Computed values

SrNi2Al (P63/mmc) was studied in r2SCAN meta-GGA, where its quadrupole coupling size (Ni) equals 14.4 MHz, its highest NQR line (Ni) equals 7.22 MHz, its field gradient Vzz (Al) equals 4.38 ×10²¹ V/m², its field gradient's asymmetry (Al) equals 0.00, its quadrupole coupling size (Al) equals 15.5 MHz and its highest NQR line (Al) equals 4.65 MHz.